DFT results

HSE06-D3(BJ)//r2SCAN+rVV10 run on 4H-SiC(0001) with single-bilayer steps and hydrogen passivation everywhere but the reaction site, reaction SiH3* + H* → SiH2* + H2(g) (elimination from an adsorbed fragment; the group's H leaves with the other site's H) at an atom of a step's edge and a top atom bonded to it (C-SiH3 and Si-H), slab model with a 2.62 nm² lateral cell (remark: not checked against measurements) finished: activation barrier relative to the start of the reaction pathway = 3.15 eV, reverse barrier from the adsorbed products = 1.23 eV
HSE06-D3(BJ)//r2SCAN+rVV10 run on clean (110) surface of InP, etch step XeF2(g) → 2 F (each on 1 In) + Xe (near the surface, with no covalent bond to it) (XeF2 breaking its Xe-F bond), periodic surface cell, 1.47 nm² in area (remark: not checked against measurements) finished: energy barrier from the adsorbed state = 0.31 eV, transition-state energy vs. reactants at infinite separation = -0.33 eV, activation barrier in the reverse direction = 3.37 eV
HSE06-D3(BJ)//r2SCAN+rVV10 run on Si(111), with one H on each top Si atom, etch step Br2(g) → Br (on a further Si) + Br (on a further Si), with the surface's Si-Si parted, and Si-H formed (the first reaction of Br2 near the Ge-Si back bond of (*Si)GeBr3), 1.15 nm² cell (remark: r2SCAN+rVV10 missed its lab check on barriers; another bond may react more easily) finished: activation energy E_a with respect to the adsorbed reactant state = 1.00 eV, relative TS energy (separated reactants = 0) = 0.55 eV, backward activation energy E_a,b = 0.62 eV, overall barrier height (largest energy of any state relative to any preceding state) = 1.00 eV
RPBE//r2SCAN+rVV10 run on bare monoclinic ZrO2(-111), etch step *ZrCl + *O + HCl(g) → *ZrCl-Cl + *O-H, where Cl is shared with Zr (HCl splitting its H-Cl bond; once the site has reacted with 1 HCl), 1.33 nm² cell (remark: not checked against measurements; a barrierless path may exist; a higher saddle may lie on the way; no saddle was found) finished: E_a from the initial state of the path = 0.62 eV
HSE06-D3(BJ)//r2SCAN+rVV10 run on Ge(100)(2×1) with two Cl atoms per dimer (one on each Ge), etch step (*Ge)2GeCl2 + H2O(g) → (*Ge)GeCl2(OH) + *GeH (H2O breaking the Ge-Ge back bond; once the site has reacted with 1 Cl2), simulation box with 1.28 nm² in-plane area (remark: r2SCAN+rVV10 missed its lab check on barriers; a higher saddle may lie on the way; includes the strain of a crowded layer; the saddle covers only a later part of the step) finished: activation energy E_a with respect to the adsorbed reactant state = 0.69 eV, relative TS energy (separated reactants = 0) = 0.32 eV, overall barrier height (largest energy of any state relative to any preceding state) = 0.69 eV
PBE0-D3(BJ) on r2SCAN+rVV10 geometries run on hydrogenated amorphous silicon carbide (SiC:H) with 42% H (modelled as Si40C44H60), reaction Si-H + HBr → Si-Br + H2 of one molecule with one Si-H bond, at one 1.48 Å bond picked as typical, with the attacked Si bonded to 1 H, 1 C and 2 Si, and the leaving H to 1 Si (remark: barely checked against measurements; the glass is a bond-switching model; other bonds change too; probably about 0.2 eV too low, to judge by coupled cluster on molecules; the highest of 2 saddles; the molecule is no longer intact at the start; a higher saddle may lie on the way) finished: transition-state energy above the molecule's lowest state beside the bond = 1.94 eV
r2SCAN+rVV10 run on α-quartz SiO₂(101̄0) with 7.6 vicinal silanols per nm², etch step (*O)2SiF2 + HF(g) + H2O(g) → (*O)SiF3 + *OH + H2O(g) (HF breaking the Si-O back bond, with H2O as the proton's relay; once the site has reacted with 1 HF), simulation box with 1.31 nm² in-plane area (remark: this method missed its lab check on barriers; a lower path may exist) finished: activation energy E_a with respect to the adsorbed reactant state = 1.07 eV, relative TS energy (separated reactants = 0) = -0.25 eV, reverse barrier from the adsorbed products = 0.21 eV
HSE06-D3(BJ)//r2SCAN+rVV10 run on NH₂/NH-terminated β-Si₃N₄(0001) (6.0 and 6.0 nm⁻², respectively), reaction N-H* + SiMe2(OMe)2 → N-SiMe2(OMe)* + MeOH (first ligand exchange), simulation box cross-sectional area: 1.50 nm2 (remark: r2SCAN+rVV10 missed its lab check on barriers; a higher saddle may lie on the way) finished: reaction barrier with respect to the adsorbed initial state = 1.18 eV, relative energy of the TS (separated reactants = 0) = 0.57 eV, reverse barrier from the adsorbed products = 1.03 eV, overall ΔE‡ including the desorption step (greatest rise from any state to any that follows it) = 1.18 eV
rev-vdW-DF2//r2SCAN+rVV10 run on hydroxylated m-HfO₂(001) surface with 7.6 nm⁻² of bridging OH, reaction O-H* + TiCl4 → O-TiCl3* + HCl (first ligand exchange), simulation box cross-sectional area: 1.06 nm2 (remark: r2SCAN+rVV10 missed its lab check on barriers; a lower path may exist) finished: reaction barrier with respect to the adsorbed initial state = 1.39 eV, relative energy of the TS (separated reactants = 0) = -0.42 eV, reverse energy barrier starting from an intermediate = 1.30 eV
r2SCAN+rVV10 run on hydroxylated α-Al2O3(0001), with 15.3 bridging OH per nm², reaction O-H* + Co(iPr-amd)2 → O-Co(iPr-amd)* + HiPr-amd (first ligand exchange; iPr-amd = N,N'-diisopropylacetamidinato), 1.37 nm² cell (remark: this method missed its lab check on barriers; crowded by its periodic images) finished: energy barrier measured from the adsorbed state = 0.44 eV, saddle-point energy relative to the separated reactants = -0.81 eV, reverse barrier from the adsorbed products = 0.34 eV
r2SCAN+rVV10 run on amorphous GeS₂ network, reaction S-S + H2 → S-H + H-S of one molecule with one S-S bond, at one 2.05 Å bond picked for a low transition state and as typical, with the attacked S bonded to 1 S and 1 Ge, and the leaving S to 1 S and 1 Ge at an angle of 100° to the bond (remark: barely checked against measurements; a learned potential made the glass; other bonds change too; probably about 0.2 eV too low, to judge by coupled cluster on molecules) finished: transition-state energy above the molecule's lowest state beside the bond = 1.95 eV
RPBE//r2SCAN+rVV10 run on hydroxylated bixbyite Y₂O₃(111) bearing 3.1 bridging OH groups per nm², reaction OH* + MeOH → OMe* + H2O (surface group's replacement), simulation box cross-sectional area: 1.94 nm2 (remark: not checked against measurements; the product isn't quite the equation's) finished: reaction barrier with respect to the adsorbed initial state = 0.39 eV, relative energy of the TS (separated reactants = 0) = -0.16 eV, reverse barrier from the adsorbed products = 0.31 eV, overall ΔE‡ including the desorption step (greatest rise from any state to any that follows it) = 0.73 eV
HSE06-D3(BJ)//r2SCAN+rVV10 run on clean AlN(11-20), reaction GeH4(g) → GeH3* + H* (dissociative adsorption; GeH3 goes to the N atom and H to the Al atom) at two bonded surface atoms (bare Al and bare N), 1.07 nm² cell (remark: r2SCAN+rVV10 missed its lab check on barriers) finished: reaction barrier with respect to the adsorbed initial state = 0.62 eV, relative energy of the TS (separated reactants = 0) = -0.13 eV, barrier ΔE‡ to the back reaction = 1.23 eV
RPBE//r2SCAN+rVV10 run on (100)-oriented Si₀.₅Ge₀.₅ with every surface dimer passivated as Si–OH and Ge–H, on alternate sides of the dimer row, etch step (*Ge)2(*GeH)Si(OH) + H2O(g) + H2O(g) → (*Ge)2Si(OH)2 + *GeH2 + H2O(g) (H2O breaking the Si-Ge dimer bond, with a second H2O as the proton's relay), 1.22 nm² slab cell, reaction at the Si with starting bonds of 1.66 Å to O and 2.39, 2.39 and 2.46 Å to Ge, of which the 2.46 Å one is cleaved (remark: r2SCAN+rVV10 missed its lab check on barriers; a higher saddle may lie on the way; one random arrangement of the alloy) finished: activation energy E_a with respect to the adsorbed reactant state = 1.39 eV, relative TS energy (separated reactants = 0) = 0.83 eV, reverse barrier from the adsorbed products = 1.15 eV
RPBE//r2SCAN+rVV10 run on bare RuAl(110), etch step CH3F(g) → CH (on 2 Al and 2 Ru) + F (on 1 Al) + 2 H (each on 1 Al and 2 Ru) (CH3F breaking its C-F bond), 1.00 nm² cell (remark: not checked against measurements; its electronic state is in doubt; other bonds change too; r2SCAN+rVV10's magnetism here may be an artefact; the saddle may be that of another motion) finished: energy barrier from the adsorbed state = 0.64 eV, transition-state energy vs. reactants at infinite separation = 0.77 eV, activation barrier in the reverse direction = 2.42 eV, highest overall barrier between any state and a later state on the energy profile = 0.77 eV
RPBE//r2SCAN+rVV10 run on otherwise clean GaN(11-20), reaction H2O(g) + C2H5* → OH* + C2H6(g) (exchange with a surface group; the molecule's H atom bonds to the surface group's C atom, and the rest of the molecule stays on the surface) at a surface Ga atom, a neighbouring N bears H, 1.14 nm² cell (remark: not checked against measurements) finished: energy barrier measured from the adsorbed state = 1.40 eV, saddle-point energy relative to the separated reactants = 0.45 eV, reverse barrier from the adsorbed products = 0.65 eV
rev-vdW-DF2//r2SCAN+rVV10 run on β-ZrF4(100) with one added ZrF4 unit, ligand transfer F* + Zn(C2H5)2 → C2H5* + ZnF(C2H5), which hands C2H5 to the added Zr atom (originally bonded to 6 F), 1.54 nm² cell (remark: r2SCAN+rVV10 missed its lab check on barriers; a lower path may exist) finished: energy barrier from the adsorbed state = 0.35 eV, transition-state energy vs. reactants at infinite separation = -0.19 eV, reverse barrier from the adsorbed products = 0.19 eV
RPBE//r2SCAN+rVV10 run on clean (110) AlAs, reaction GeH4(g) → GeH3* + H* (dissociative adsorption; GeH3 goes to the Al atom and H to the As atom) at two bonded surface atoms (bare Al and bare As), simulation box cross-sectional area: 1.36 nm2 (remark: r2SCAN+rVV10 missed its lab check on barriers) finished: reaction barrier with respect to the adsorbed initial state = 1.06 eV, relative energy of the TS (separated reactants = 0) = 1.08 eV, barrier ΔE‡ to the back reaction = 0.59 eV
rev-vdW-DF2//r2SCAN+rVV10 run on otherwise H-covered Ge(001)-2×1, reaction CH3* + H* → CH4(g) (recombinative desorption) at the two atoms of one dimer (Ge-CH3 and Sn-H), 2.56 nm² cell (remark: r2SCAN+rVV10 missed its lab check on barriers; the surface rearranged as it relaxed) finished: forward activation energy = 1.77 eV, reverse barrier from the adsorbed products = 1.63 eV
r2SCAN+rVV10 run on bare rutile SnO2(110), ligand transfer O* + Hacnac → O-H* + acnac* (acnac = 4-iminopent-2-en-2-olate), which hands acnac to a top Sn atom (originally bonded to 5 O), 1.29 nm² cell (remark: not checked against measurements; sensitive to the slab's thickness) finished: energy barrier from the adsorbed state = 0.28 eV, transition-state energy vs. reactants at infinite separation = -2.50 eV, activation barrier in the reverse direction = 0.53 eV
rev-vdW-DF2//r2SCAN+rVV10 run on W(110) with 0.9×10¹⁴ cm⁻² Cl adsorbed on the terrace, etch step *WCl2 + *Cl → WCl3(g) (the W is an adatom, and takes Cl from the terrace), periodic surface cell, 1.13 nm² in area (remark: not checked against measurements; a higher saddle may lie on the way) finished: barrier height = 1.32 eV
RPBE//r2SCAN+rVV10 run on bare GaP(110), etch step (*Br)(*P)GaBr2 → the surface without it + GaBr3(g) (GaBr3 leaving; once the site has reacted with 3 Br2), 1.25 nm² cell (remark: not checked against measurements; no saddle was found) finished: barrier height = -0.34 eV, E_a,overall (largest rise from any state to a later one, incl. desorption) = 0.00 eV
r2SCAN on r2SCAN+rVV10 geometries run on Si₃₀B₈O₇₂ glass (a borosilicate with cation ratio B:Si = 4:15), reaction B-O + HCl → B-Cl + H-O of one molecule with one B-O bond, via the lowest-energy TS located among the bonds studied (remark: barely checked against measurements; the glass is a bond-switching model; probably about 0.2 eV too low, to judge by coupled cluster on molecules; the attacked bond doesn't fully break) finished: transition-state energy above the molecule's lowest state beside the bond = 0.91 eV
r2SCAN+rVV10 run on amorphous WO₃ network, reaction W-O + H2S → W-SH + H-O of one molecule with one W-O bond, at one 1.7 Å bond picked for a low transition state, with the attacked W bonded to 4 O, and the leaving O to 1 W (remark: barely checked against measurements; a learned potential made the glass; other bonds change too; its cells are open ones, with large voids; probably about 0.2 eV too low, to judge by coupled cluster on molecules; the search is unsure in glasses with a metal; includes the molecule's move from another atom, where it may react more easily; the attacked bond doesn't fully break) finished: transition-state energy above the molecule's lowest state beside the bond = 0.53 eV